r²SCAN+rVV10 gives Co₂TiTe₃ (P2₁/m, No. 11) an atomic volume of 23 Å³ per atom.
r²SCAN predicts that Ca₅(PO₄)₃Br (P6₃/m, No. 176) has a rigidity modulus of 43.0 GPa, a Young's modulus of 109 GPa, a Poisson ratio of 0.27, a calculated density of 3.37 g/cc, an inverse volume compressibility of 74.9 GPa and a universal anisotropy index A^U of 0.18. In experiments on it, the density is 3.376 g/cm³ (apatite, X-ray density, from lattice parameters).
r²SCAN predicts that Ba(BrO3)2 (C2/c) has a m* of holes at 2° from the c-axis of 2.8 mₑ, a m_h* (∥ b) of 23 mₑ and a m* of holes at 2° from the normal to (100) of 24 mₑ.
r²SCAN+rVV10 gives TlReBr₆ (C2/c, No. 15) a DOS at E_F with SOC of 0.42 per eV per atom.
r²SCAN gives TiMnRuSn (I4̄m2, No. 119) a ΔE_hull of 78 meV atom⁻¹, a cohesive energy (E_coh) of 4.73 eV per atom, a calculated density of 8.47 g/cc and a formation energy with SOC of -0.365 eV per atom.
r²SCAN predicts that HfNbMn4 (F-43m) has a bulk modulus B_0 of 89 GPa.
r²SCAN+rVV10 gives Fr2PtO2 (I4/mmm) a CBM effective mass of 41.00 mₑ.
r²SCAN gives Nb₂Ni₂Al (Cmmm, No. 65) a C44 of 37.7 GPa, a C55 of 81.6 GPa and a C66 of 112 GPa.
r²SCAN predicts that K₂U₂MoO₁₀ (P2₁/c, No. 14) has an effective mass of electrons along the crystallographic c axis of 14 mₑ and an effective electron mass in the b direction of 26 mₑ.
r²SCAN shifted to the HSE06 gap gives Rb₃K₂NpO₆ (C2/m, No. 12) a photon energy at which the direct absorption coefficient reaches 1 μm⁻¹ of 4.33 eV, a calculated blueshift of the absorption onset from the bandgap of 1.00 eV, a photon energy at which the direct absorption coefficient reaches 10 μm⁻¹ of 4.45 eV, a direct absorption coefficient at 589 nm of 0.00 per μm and an ideal solar cell efficiency η (thickness L = 0.5 μm, direct absorption) of 0.3 %.
r²SCAN+rVV10 predicts that Cs2S2 (Immm) has a m_h* (∥ b) of 1.3 mₑ, a c-axis hole effective mass of 1.8 mₑ and a hole mass along the a-axis of 2.2 mₑ.
r²SCAN+rVV10 gives C₁₀H₉F₃N₂O (P2₁, No. 4) an avg. Bader vol. (C) of 9.3 Å^3, an avg. Bader vol. (H) of 5.6 Å^3, an avg. Bader vol. (O) of 15.9 Å^3, an avg. Bader vol. (N) of 12.9 Å^3 and an avg. Bader vol. (F) of 15.1 Å^3.